Computed values

HfGeO4 in Pmn21, orthorhombic, on the lattice of HfZrO4; DSH; calculated band gap: 3.30 eV
Fr3YF6 in I4/m, tetragonal; DFT (PBEsol); calculated band gap: 5.53 eV